Calculations on V_O + N near the interface of m-HfO₂(001) on amorphous SiO₂ (0.6 Å from interface 1 on the amorphous SiO₂ side) with DFT-r2SCAN (remark: one site in one model; not checked against measurements) yield a binding energy (positive if bound) relative to a free N atom (charge 0 before and after) of 4.91 eV, a binding energy (positive if bound) relative to a free N atom (charge -1 before and after) of 8.12 eV, a binding energy (positive if bound) relative to a free N atom (Fermi level at mid-gap of monoclinic HfO2) of 3.57 eV and a binding energy (positive if bound) relative to a free N atom (Fermi level at the CBM of monoclinic HfO2) of 7.97 eV.
With DFT-r2SCAN, we obtain for V_O with added N near the a-HfO₂/a-InGaZn₄O₇ interface (1.8 Å from interface 1 on the amorphous InGaZn₄O₇ side) (remark: one site in one model; a lower structure may be missing; the defect moves or rebonds away from this site; includes a wider rearrangement of the stack; not checked against measurements) a binding energy (positive if bound) relative to a free N atom (Fermi level at the VBM of amorphous InGaZn4O7) of 4.55 eV and a binding energy (positive if bound) relative to a free N atom (Fermi level at mid-gap of amorphous InGaZn4O7) of 2.86 eV.
With DFT-HSE06, we obtain for V_O with added N near the a-SiO₂/a-InGaZnO₄ interface (1.2 Å from interface 2 on the amorphous InGaZnO₄ side) (remark: one site in one model; includes a wider rearrangement of the stack; a lower structure may be missing; an unsure charge correction; not checked against measurements) a binding energy (positive if bound) relative to a free N atom (Fermi level at the VBM of amorphous InGaZnO4) of 8.29 eV and a binding energy (positive if bound) relative to a free N atom (Fermi level at mid-gap of amorphous InGaZnO4) of 4.36 eV.